First-principles data

Crystal	Symmetry	Theory	Remark	Magnetic moment [μB per atom]
YPd₂O₄	I4₁/a, #88	r²SCAN	-	0.00
monoclinic KHoW₂O₈	-	HSE	4f moments left out	0.00
U₃ZrSb₅	P6₃/mcm, #193	r²SCAN	-	0.89
Pd8In	I4/mmm	GGA-PBE	-	0.00
MgZnGa	P4/nmm, #129	r²SCAN	-	0.00
Fe₃Ni₄As₄	I4̄2m, #121	r²SCAN	-	1.09
RbK₂VO₄	Ccc2, #37	r²SCAN	-	0.00
AgHTe	P2₁3, #198	r²SCAN	-	0.00